compound; case; method; remark; net number of Mo atoms deposited per unit area per cycle at 400 °C [atoms/nm²]
Mo growth on Mo(110) by thermal ALD, half-cycle A: MoOF4, half-cycle B: HCHO; doses: 10 Pa for 2 s then 100 Pa for 10 s, with 5 s purges; a mean-field microkinetic model on rev-vdW-DF2 (worse than guessing on published processes); "this model missed its lab check; saturation is unsure, as dense layers rebuild the surface; no growth of Mo, with solid C favoured; that may be false, as this functional puts deposition too far uphill; not yet steady"; 0.00